First-principles data

Task: estimate the r²SCAN+U result for BaMoF5 in P212121, No. 19.
Answer: net magnetization 0.43 μB/atom

Task: estimate the r²SCAN result for ScCoRhSn in F-43m, No. 216.
Answer: net magnetization 0.00 μB/atom

Q: What does r²SCAN+rVV10 give for β-iron monoselenide in P4/nmm, No. 129?
A: The net magnetization is 0.00 μB/atom.

Q: What does r²SCAN give for Hf2WFe5B2 in P4/mbm, No. 127?
A: The net magnetization is 0.00 μB/atom.

Task: estimate the r²SCAN result for YNb2Ru3 in P4/mmm, No. 123.
Answer: net magnetization 0.00 μB/atom

Task: estimate the r²SCAN result for MgIrAsO6 in P-31c, No. 163.
Answer: net magnetization 0.00 μB/atom

Task: estimate the r²SCAN+U+rVV10 result for FeSeBr7 in Pc, No. 7.
Answer: net magnetization 0.00 μB/atom

Task: estimate the r²SCAN result for AgTcF5 in C2/c, No. 15.
Answer: net magnetization 0.00 μB/atom

Q: What does r²SCAN give for Nb6RhSn in Pm-3, No. 200?
A: The net magnetization is 0.00 μB/atom.

Q: What does r²SCAN give for Hf2VCo3 in R-3m, No. 166?
A: The net magnetization is 0.00 μB/atom.

Q: What does r²SCAN give for FeNi3Rh2 in C2/m?
A: The net magnetization is 1.17 μB/atom.

Q: What does r²SCAN give for Fe2NbSn in Fm-3m, No. 225?
A: The net magnetization is 0.00 μB/atom.

Q: What does r²SCAN give for Mn5Fe in Cmmm?
A: The net magnetization is 0.00 μB/atom.

Q: What does r²SCAN give for Ba2LaCu3O6 in P4/mmm, No. 123?
A: The net magnetization is 0.00 μB/atom.

Q: What does r²SCAN give for Ti3Fe3Ge2Si in P-62m, No. 189?
A: The net magnetization is 0.00 μB/atom.

Q: What does r²SCAN give for Fe8Co2Ni in C2/m, No. 12?
A: The net magnetization is 2.41 μB/atom.

Q: What does r²SCAN give for Li4Cu3O6 in Cm?
A: The net magnetization is 0.08 μB/atom.

Q: What does r²SCAN+U give for Na2NiHfO4 in P2/m?
A: The net magnetization is 0.00 μB/atom.

Q: What does r²SCAN give for Mg3TcN4 in Pmn21, No. 31?
A: The net magnetization is 0.12 μB/atom.

Q: What does r²SCAN give for ScCoRh2C in P4/mmm, No. 123?
A: The net magnetization is 0.00 μB/atom.

Q: What does r²SCAN give for dichromium carbide (Cr2C) in Pnma, No. 62?
A: The net magnetization is 0.00 μB/atom.

Q: What does r²SCAN+U give for MgNiCl4 in Imma?
A: The net magnetization is 0.00 μB/atom.

Q: What does r²SCAN+U give for ZnMn3O6 in P21/c, No. 14?
A: The net magnetization is 0.00 μB/atom.

Task: estimate the r²SCAN result for CaMnFeP2 in I-4m2, No. 119.
Answer: net magnetization 0.20 μB/atom

Q: What does r²SCAN give for HfMnRuIr in F-43m, No. 216?
A: The net magnetization is 1.07 μB/atom.

Q: What does r²SCAN give for TiAgZn6 in Amm2, No. 38?
A: The net magnetization is 0.00 μB/atom.

Q: What does r²SCAN+rVV10 give for Tl2Cr2USe6 in C2/m, No. 12?
A: The net magnetization is 0.73 μB/atom.

Task: estimate the r²SCAN result for HfCoRhGa in F-43m.
Answer: net magnetization 0.00 μB/atom

Task: estimate the r²SCAN result for AgClF in C2/c, No. 15.
Answer: net magnetization 0.00 μB/atom

Q: What does r²SCAN give for CrCo2Rh9 in P4/mmm, No. 123?
A: The net magnetization is 0.42 μB/atom.

Task: estimate the r²SCAN result for CaFe2Al2B in P4/mmm, No. 123.
Answer: net magnetization 0.00 μB/atom

Q: What does r²SCAN give for InCr5S8 in P1, No. 1?
A: The net magnetization is 0.00 μB/atom.